First-principles data

crystal & system & theory & remark & result \\
\hline
amorphous mixed oxide of indium, gallium and zinc in the atomic proportions 1:3:6 & O atom (bonded to 1 Ga and 2 Zn; to 1 Ga and 3 Zn without the defect; 2.78 Å from the defect) at interstitial H (charge -1; as a hydroxyl; nearest metals Zn at 2.3 Å, Zn at 2.3 Å, Zn at 2.6 Å, Zn at 2.7 Å and In at 2.8 Å) & HSE06 on r2SCAN geometries & such values missed their lab check; a learned potential made the glass; metals trap two of the electrons, and in HSE06 such forms are almost never as stable as charge +1 & quadrupole coupling C_Q of ¹⁷O 4.53 MHz \\
amorphous In-Zn-O with In:Zn = 1:1 & O atom (bonded to 1 In and 3 Zn; 3.66 Å from the defect) at an O vacancy (charge 0; the missing O was bonded to 1 In and 3 Zn; nearest metals In at 1.9 Å, Zn at 2.0 Å, Zn at 2.3 Å, Zn at 2.4 Å and In at 2.9 Å) & HSE06 on r2SCAN geometries & such values missed their lab check; a learned potential made the glass; it may ionize in a larger cell & quadrupole coupling C_Q of ¹⁷O 1.69 MHz \\
amorphous mixed oxide of indium, gallium and zinc in the atomic proportions 1:4:1 & O atom (bonded to 1 In, 1 Ga and 1 Zn at 1.86 to 2.06 Å), non-defective cell, melt-quench realization 7 & r2SCAN meta-GGA & such values missed their lab check; a learned potential made the glass; the sign means little, as η is near 1 & quadrupole coupling C_Q of ¹⁷O 3.92 MHz; field-gradient asymmetry η 0.97 \\
amorphous In-Ga-Zn oxide (In:Ga:Zn = 3:1:1) & O atom (neighbours Ga at 1.88 Å (which has 5 O), Zn at 1.95 Å (4 O), In at 2.11 Å (6 O); 2.21 Å from the defect) at an O vacancy (charge +2; the missing O was bonded to 1 In and 2 Ga; nearest metals Ga at 2.1 Å, Ga at 2.2 Å, In at 2.8 Å, In at 3.4 Å and In at 3.5 Å) & HSE06 on r2SCAN geometries & such values missed their lab check; a learned potential made the glass & quadrupole coupling C_Q of ¹⁷O -3.04 MHz; field-gradient asymmetry η 0.86 \\
amorphous In-Ga-Zn oxide (In:Ga:Zn = 3:2:1) & O atom (neighbours In at 2.08 Å (which has 5 O), In at 2.16 Å (5 O), In at 2.34 Å (6 O); 2.19 Å from the defect) at an O vacancy holding two H (charge 0; as two H on metals; the missing O was bonded to 2 In, 1 Ga and 1 Zn; nearest metals Zn at 1.7 Å, Ga at 2.0 Å, In at 2.8 Å, In at 2.8 Å and In at 3.2 Å) & r2SCAN meta-GGA & such values missed their lab check; a learned potential made the glass; includes a lasting rearrangement of the glass & quadrupole coupling C_Q of ¹⁷O 4.49 MHz; field-gradient asymmetry η 0.89 \\
amorphous Ga-Zn-O with Ga:Zn = 5:1 & O atom (bonded to 3 Ga; 2.97 Å from the defect) at interstitial H (charge -1; as H on metal; nearest metals Ga at 1.5 Å, Zn at 2.2 Å, Ga at 2.7 Å, Ga at 3.0 Å and Ga at 3.3 Å) & LAK on r2SCAN geometries & such values missed their lab check; a learned potential made the glass; usually not the lowest form at this charge; includes a lasting rearrangement of the glass & quadrupole coupling C_Q of ¹⁷O 3.81 MHz \\
amorphous In-Ga-O with In:Ga = 1:5 & O atom (bonded to 3 Ga; 2.63 Å from the defect) at an O vacancy holding two H (charge 0; as two H on metals; the missing O was bonded to 3 Ga; nearest metals Ga at 1.9 Å, Ga at 1.9 Å, Ga at 2.1 Å, Ga at 3.1 Å and Ga at 3.6 Å) & HSE06 on r2SCAN geometries & such values missed their lab check; a learned potential made the glass; the sign means little, as η is near 1 & quadrupole coupling C_Q of ¹⁷O 2.80 MHz \\
amorphous In-Zn-O with In:Zn = 5:1 & O atom (bonded to 3 In and 1 Zn; 3.97 Å from the defect) at an O vacancy holding one H (charge +1; as H on metal; the missing O was bonded to 4 In; nearest metals In at 2.0 Å, In at 2.3 Å, In at 2.5 Å, In at 2.9 Å and Zn at 3.4 Å) & HSE06 on r2SCAN geometries & such values missed their lab check; a learned potential made the glass & quadrupole coupling C_Q of ¹⁷O 1.78 MHz \\
amorphous Ga-Zn-O with Ga:Zn = 1:1 & O atom (bonded to 2 Ga and 1 Zn; 3.20 Å from the defect) at an O vacancy (charge 0; the missing O was bonded to 1 Ga and 3 Zn; nearest metals Zn at 1.6 Å, Zn at 1.6 Å, Zn at 1.9 Å, Ga at 2.2 Å and Ga at 3.2 Å) & r2SCAN meta-GGA & such values missed their lab check; a learned potential made the glass & quadrupole coupling C_Q of ¹⁷O 5.53 MHz; field-gradient asymmetry η 0.16 \\
amorphous mixed oxide of indium, gallium and zinc in the atomic proportions 5:1:3 & O atom (bonded to 2 In and 1 Ga; 2.39 Å from the defect) at interstitial H (charge -1; as a hydroxyl; nearest metals In at 2.5 Å, In at 2.6 Å, In at 2.6 Å, Ga at 2.7 Å and Zn at 3.0 Å) & HSE06 on r2SCAN geometries & such values missed their lab check; a learned potential made the glass; it may ionize in a larger cell; metals trap two of the electrons, and in HSE06 such forms are almost never as stable as charge +1 & quadrupole coupling C_Q of ¹⁷O 5.66 MHz \\
amorphous In-Ga-Zn oxide (In:Ga:Zn = 5:1:6) & O atom (bonded to 3 In and 1 Zn; to 4 In and 1 Zn without the defect; 2.77 Å from the defect) at an O vacancy holding one H (charge -1; as H on metal; the missing O was bonded to 4 In; nearest metals In at 1.5 Å, In at 2.1 Å, In at 2.2 Å, In at 2.5 Å and Zn at 3.7 Å) & HSE06 on r2SCAN geometries & such values missed their lab check; a learned potential made the glass; it may ionize in a larger cell; metals trap two of the electrons, and in HSE06 such forms are almost never as stable as charge +1 & quadrupole coupling C_Q of ¹⁷O 2.33 MHz \\
amorphous Ga-Zn-O with Ga:Zn = 2:1 & O atom (bonded to 2 Ga and 1 Zn at 1.83 to 2.09 Å), non-defective cell, melt-quench realization 8 & r2SCAN meta-GGA & such values missed their lab check; a learned potential made the glass & quadrupole coupling C_Q of ¹⁷O -4.60 MHz; field-gradient asymmetry η 0.37 \\
amorphous In-Zn-O with In:Zn = 2:1 & O atom (bonded to 3 In and 1 Zn; 3.88 Å from the defect) at an O vacancy (charge +2; the missing O was bonded to 2 In and 1 Zn; nearest metals In at 2.1 Å, Zn at 2.4 Å, In at 3.0 Å, Zn at 3.0 Å and In at 3.2 Å) & LAK on r2SCAN geometries & such values missed their lab check; a learned potential made the glass; includes a lasting rearrangement of the glass & quadrupole coupling C_Q of ¹⁷O 1.67 MHz \\
amorphous Ga2O3 & O atom (bonded to 3 Ga; 2.24 Å from the defect) at an O vacancy (charge +2; the missing O was bonded to 3 Ga; nearest metals Ga at 1.7 Å, Ga at 2.1 Å, Ga at 2.8 Å, Ga at 3.1 Å and Ga at 3.6 Å) & LAK on r2SCAN geometries & such values missed their lab check; a learned potential made the glass; includes a lasting rearrangement of the glass; the sign means little, as η is near 1 & quadrupole coupling C_Q of ¹⁷O 3.48 MHz \\
amorphous mixed oxide of indium, gallium and zinc in the atomic proportions 1:2:1 & O atom (bonded to 1 In, 1 Ga and 2 Zn; 3.00 Å from the defect) at an O vacancy holding two H (charge +2; as one H on metal and a hydroxyl; the missing O was bonded to 1 In, 1 Ga and 1 Zn; nearest metals Zn at 1.9 Å, Ga at 2.1 Å, In at 2.9 Å, Ga at 3.3 Å and Ga at 3.3 Å) & r2SCAN meta-GGA & such values missed their lab check; a learned potential made the glass & quadrupole coupling C_Q of ¹⁷O 2.87 MHz; field-gradient asymmetry η 0.79 \\
amorphous InGaZnO$_4$ cooled from the melt at 3 K/ps & O atom (bonded to 2 In, 1 Ga and 1 Zn; 3.41 Å from the defect) at interstitial H (charge +1; as a hydroxyl; nearest metals Ga at 2.4 Å, Zn at 2.5 Å, In at 2.6 Å, In at 3.1 Å and Zn at 3.1 Å) & LAK on r2SCAN geometries & such values missed their lab check; a learned potential made the glass & quadrupole coupling C_Q of ¹⁷O 1.43 MHz \\
amorphous In-Zn-O with In:Zn = 1:5 & O atom (bonded to 2 In and 2 Zn; 3.66 Å from the defect) at interstitial H (charge -1; as a hydroxyl; nearest metals Zn at 2.3 Å, Zn at 2.3 Å, Zn at 2.6 Å, In at 2.6 Å and In at 2.6 Å) & r2SCAN meta-GGA & such values missed their lab check; a learned potential made the glass; metals trap two of the electrons, and in HSE06 such forms are almost never as stable as charge +1; the sign means little, as η is near 1 & quadrupole coupling C_Q of ¹⁷O -3.35 MHz; field-gradient asymmetry η 0.94 \\
amorphous In-Ga-O with In:Ga = 1:1 & O atom (bonded to 1 In and 2 Ga; 3.72 Å from the defect) at interstitial H (charge +1; as a hydroxyl; nearest metals Ga at 2.4 Å, Ga at 2.4 Å, In at 2.8 Å, In at 2.9 Å and Ga at 3.0 Å) & LAK on r2SCAN geometries & such values missed their lab check; a learned potential made the glass; includes a lasting rearrangement of the glass & quadrupole coupling C_Q of ¹⁷O 5.32 MHz \\
amorphous In-Ga-O with In:Ga = 2:1 & O atom (bonded to 3 In at 2.05 to 2.18 Å), non-defective cell, melt-quench realization 6 & HSE06 on r2SCAN geometries & such values missed their lab check; a learned potential made the glass & quadrupole coupling C_Q of ¹⁷O 5.54 MHz \\
amorphous In2O3 & O atom (bonded to 4 In; 2.47 Å from the defect) at interstitial H (charge -1; as H on metal; nearest metals In at 1.7 Å, In at 2.2 Å, In at 2.6 Å, In at 2.8 Å and In at 2.9 Å) & LAK on r2SCAN geometries & such values missed their lab check; a learned potential made the glass; usually not the lowest form at this charge & quadrupole coupling C_Q of ¹⁷O 1.17 MHz \\
amorphous In-Zn-O with In:Zn = 1:2 & O atom (bonded to 4 In at 2.06 to 2.25 Å), non-defective cell, melt-quench realization 6 & r2SCAN meta-GGA & such values missed their lab check; a learned potential made the glass & quadrupole coupling C_Q of ¹⁷O -2.82 MHz; field-gradient asymmetry η 0.79 \\
amorphous In-Ga oxide (In:Ga = 1:2) & O atom (bonded to 3 In and 1 Ga; 3.68 Å from the defect) at an O vacancy (charge 0; the missing O was bonded to 3 In and 1 Ga; nearest metals In at 1.7 Å, Ga at 2.1 Å, In at 2.3 Å, In at 2.4 Å and Ga at 3.0 Å) & HSE06 on r2SCAN geometries & such values missed their lab check; a learned potential made the glass & quadrupole coupling C_Q of ¹⁷O 1.57 MHz \\
amorphous In-Ga-O with In:Ga = 3:1 & O atom (bonded to 3 In and 1 Ga; 2.70 Å from the defect) at an O vacancy holding one H (charge -1; as H on metal; the missing O was bonded to 3 In and 1 Ga; nearest metals Ga at 1.7 Å, In at 1.9 Å, In at 2.4 Å, In at 2.5 Å and In at 3.6 Å) & r2SCAN meta-GGA & such values missed their lab check; a learned potential made the glass; it may ionize in a larger cell; metals trap two of the electrons, and in HSE06 such forms are almost never as stable as charge +1 & quadrupole coupling C_Q of ¹⁷O -2.57 MHz; field-gradient asymmetry η 0.87 \\
amorphous mixed oxide of indium, gallium and zinc in the atomic proportions 2:3:1 & O atom (bonded to 2 In and 1 Ga at 1.84 to 2.16 Å), non-defective cell, melt-quench realization 8 & r2SCAN meta-GGA & such values missed their lab check; a learned potential made the glass & quadrupole coupling C_Q of ¹⁷O 4.56 MHz; field-gradient asymmetry η 0.14 \\